DFT results

Sc3Rh2PdGa3 in P-62m, (10-10) surface, 12.4 Å film
functional: optB88-vdW
workfunction: 4.02 eV

TiRhCuSn in F-43m, (110) facet, 4.4 Å film
functional: HSE
remark: doubtful
workfunction: 4.34 eV

ScPdAg in I4mm, (100) surface, 8.5 Å film
functional: r²SCAN
workfunction: 3.68 eV

Sc3ZnGa3Ge2 in P-62m, (10-10) facet, 5.9 Å film
functional: LDA
workfunction: 3.58 eV

SnSb3Te6, I substituting for Te (site 3 of 6) in a sheet, 1 in 12
functional: BEEF-vdW
remark: doubtful
workfunction: 5.08 eV

Ga7Al3 in C2/m, (100) facet, 14.8 Å film
functional: GGA-PBEsol
workfunction: 4.20 eV

TiTaW2 in Imm2, (010) facet, 6.8 Å film
functional: r²SCAN+rVV10
workfunction: 4.87 eV

Hf2PtGe2 in C2/m, (010) surface, 8.1 Å film
functional: HSE
workfunction: 4.51 eV

Heusler ScNi2Ga, (110) facet, 8.4 Å film
functional: BEEF-vdW
workfunction: 3.93 eV

Y2CuGa in P4/mmm, (110) facet, 12.1 Å film
functional: GGA-PBEsol
workfunction: 3.46 eV

Pd2AsTe, (11-20) film, about 8 Å thick, with Se for the outermost Te
functional: HSE
workfunction: 5.10 eV

NiAlGe in F-43m, (110) facet, 5.9 Å film
functional: HSEsol
workfunction: 4.69 eV

PaCl4 in I41/amd, (001) surface, 11.2 Å film
functional: r²SCAN
remark: doubtful
workfunction: 4.96 eV

Zr3ZnIn2 in P4/mmm, (110) surface, 8.7 Å film
functional: GGA-PBEsol
workfunction: 3.93 eV

Ti2Ga5 in P4/mbm, (100) facet, 13.6 Å film
functional: r²SCAN+SOC
workfunction: 3.92 eV

Bi2In2Sb2Te9, point defect Sn_{Bi} in a sheet, 1 in 4
functional: r²SCAN
workfunction: 5.02 eV

SrMgAu in Pnma, (010) facet, 4.5 Å film
functional: GGA-PBEsol
workfunction: 2.39 eV

Au3O4 in P21/c, (010) facet, 13.6 Å film
functional: r²SCAN+rVV10
workfunction: 6.65 eV

NbNiSi in Pnma, (001) facet, 10.5 Å film
functional: BEEF-vdW
workfunction: 4.31 eV

CrRh5 in P-62m, (10-10) facet, 16.0 Å film
functional: vdW-DF3-opt2
workfunction: 4.87 eV

BaPdZnSb2 in P4/nmm, (110) facet, 9.5 Å film
functional: HSE03+SOC
workfunction: 3.56 eV

ErCu2In in Fm-3m, (110) surface, 4.6 Å film
functional: GGA-PBEsol
workfunction: 3.13 eV

LaCu3Ge2 in P63/mmc, (10-10) facet, 3.5 Å film
functional: HSE
remark: doubtful
workfunction: 3.78 eV

Cu5In in Cmmm, (100) facet, 3.8 Å film
functional: r²SCAN
workfunction: 4.39 eV